Simulation summary

With ωB97M-V//ωB97X-D3(BJ), we obtain for the gas-phase dissociation GaBr3(py)⁺ → GaBr2(py) + Br⁺ (py: pyridine) (remark: not checked against measurements) a ΔE_diss(0 K) of 6.47 eV.
Calculations on the gas-phase dissociation As(tBu)Cl2⁻ → As(tBu)Cl + Cl⁻ with ωB97M-V//ωB97X-D3(BJ) (remark: not checked against measurements) yield a ΔE_diss(0 K) of 1.02 eV.
Calculations on the gas-phase dissociation CoCp(C2H4)⁺ → Co(C2H4) + Cp⁺ with ωB97M-V//ωB97X-D3(BJ) (remark: not checked against measurements; a ground state's spin is unsure; spin-contaminated) yield a ΔE_diss(0 K) of 5.56 eV.
Calculations on the gas-phase dissociation TaF5(C2H4)⁺ (in loosely held pieces) → TaF5 + C2H4⁺ with ωB97M-V//ωB97X-D3(BJ) (remark: not checked against measurements; DFT may falsely share the charge between the ion's pieces) yield a ΔE_diss(0 K) of 0.52 eV.
Calculations on F⁻ formation from gas-phase CoH₂F⁻ by neutral loss of CoH₂ with ωB97M-V//ωB97X-D3(BJ) (remark: not checked against measurements; a structure keeps a stray imaginary mode) yield a ΔE_diss(0 K) of 3.06 eV.
With ωB97M-V//ωB97X-D3(BJ), we obtain for the gas-phase dissociation Zr(vinyl)4⁺ (rearranged) → Zr(vinyl)3 + C2H3⁺ (remark: not checked against measurements) a ΔE_diss(0 K) of 6.47 eV.
Calculations on BBr₂(SH)⁻(g) → BBr₂(g) + SH⁻(g) with ωB97M-V//ωB97X-D3(BJ) (remark: not checked against measurements) yield a ΔE_diss(0 K) of 2.70 eV.
Calculations on As-atom loss from As(OH)⁻ to give OH⁻ in the gas phase with ωB97M-V//ωB97X-D3(BJ) (remark: not checked against measurements) yield a ΔE_diss(0 K) of 2.33 eV.
With ωB97M-V//ωB97X-D3(BJ), we obtain for the gas-phase dissociation FeCpCl(CO)⁻ → FeCp(CO) + Cl⁻ (remark: not checked against measurements; a ground state's spin is unsure) a ΔE_diss(0 K) of 1.53 eV.
Calculations on the gas-phase fragmentation of MoF₅(NCO)⁺ to F⁺ and neutral MoF₄(NCO) with ωB97M-V//ωB97X-D3(BJ) (remark: not checked against measurements) yield a ΔE_diss(0 K) of 9.68 eV.
Calculations on the gas-phase dissociation HfCl3(NiPr2)⁺ → HfCl2(NiPr2)⁺ (rearranged) + Cl with ωB97M-V//ωB97X-D3(BJ) (remark: not checked against measurements) yield a ΔE_diss(0 K) of 3.27 eV.
With ωB97M-V//ωB97X-D3(BJ), we obtain for the gas-phase fragmentation [GeF₄(OH₂)]⁻ (weakly associated fragments) → [GeF₄]⁻ + H₂O (remark: not checked against measurements) a ΔE_diss(0 K) of 0.48 eV.